DFT results

r2SCAN+rVV10 predicts that NiVTe2 (Pmna) has a largest site-resolved magnetic moment of 1.73 μ_B, a net magnetization of 0.00 T, an absolute value of the spin polarization at EF of 0.00 % and a lowest energy among non-FM spin configurations, referenced to FM of -49 meV per magnetic atom.
r²SCAN predicts that KLiZnO2 (C2/m) has an average volume per atom of 12.7 A^3/atom.